With r²SCAN+D4, we obtain for ordered AgAlS1.5Te0.5 (space group C2) a mean electronic relative permittivity of 5.887 and a long-wavelength refractive index (mean over directions) of 2.426. Calculations on ZnSnSb2 (space group I-42d) (-0.75% biaxial strain in the (110) plane) with PBEsol (remark: without LO-TO splitting) yield a highest zone-center phonon of 204 cm-1. Calculations on ZrO2 (space group P42/nmc) (+1% uniaxial deformation along [001]) with r2SCAN yield a mean transverse strain of -0.101 %. With r²SCAN+rVV10, we obtain for HfIrCo4 (space group F-43m) (remark: doubtful: the average over energy may be far from the value at the Fermi level itself, and can even change the other way) a density of states within about 0.2 eV of the Fermi level of 0.866 states/eV per atom and a spin polarisation near the Fermi level of -43.93 %.